Crystal & Case & Functional & Remark & Chemical shift ΔE_b of the fluorine 1s binding energy relative to fluorine bonded to carbon in CF₃COOH vapour [eV] \\
\hline
clean monoclinic HfO₂(-111) surface & F atom (bonded to C; one of 3 alike) of intact adsorbed CF3COOH, coverage 0.76 per nm² & PBEsol ΔSCF on r2SCAN+rVV10 geometries & not checked against measurements; at best metastable, as a reacted form is lower; a bond of the surface opens & -1.68 \\